crystal	space group	case	method	vibrational energy ħω of Cl in the fixed host (lowest of three modes) [meV]	vibrational energy ħω of Cl in the fixed host (middle of three modes) [meV]	vibrational energy ħω of Cl in the fixed host (highest of three modes) [meV]
Ta2C (ditantalum carbide)	P-3m1	Cl trapped at a vacancy of Ta, Cl coordination: 3 Ta + 3 C	r²SCAN	33	33	45
TiC (titanium(IV) carbide)	Fm-3m	interstitial chlorine, lowest-energy site, Cl kicks out C and occupies its site, Cl coordinated by 6 Ti and 4 C, host C displaced off-lattice	r²SCAN	42	45	46